Calculated properties

Q: What does r2SCAN give for orthorhombic Be<sub>7</sub>SiN<sub>6</sub> (C222)?
A: The net magnetic moment is 0.00 μB/atom.

Task: estimate the Meep, on r2SCAN+rVV10 with the gap of HSE06 result for ZnGe2B12 (Pnma).
Answer: efficiency of a flat lens's zone at 633 nm 79 %

Task: estimate the r2SCAN result for the (110) facet of tetragonal ScNi<sub>2</sub>B<sub>2</sub>C (I4/mmm) (spin polarization neglected).
Answer: work function 4.03 eV

Task: estimate the r2SCAN result for the (01-11) facet of trigonal Cs<sub>2</sub>SeO<sub>3</sub> (P-3m1).
Answer: surface energy 0.21 J/m2